Simulation summary

Crystal & Case & Theory & Remark & ⁷¹Ga quadrupole coupling C_Q (eQV_zz/h) [MHz] \\
\hline
a-InGaZnO$_{4}$ (low density, 4.75 g/cc) & Ga atom (bonded to 4 O; 3.51 Å from the defect) at an O vacancy (charge 0; the missing O was bonded to 2 Ga and 1 Zn; nearest metals Zn at 1.3 Å, Ga at 1.6 Å, Ga at 1.7 Å, Ga at 3.5 Å and In at 3.8 Å) & LAK on r²SCAN geometries & such values missed their lab check; a learned potential made the glass; the sign means little, as η is near 1 & 11.6 \\